Compound & Symmetry & Functional & Harmonic mean of the directional hole effective masses [m₀] \\
\hline
HfTiS4 & P3m1, trigonal & r2SCAN+rVV10 & 0.698 \\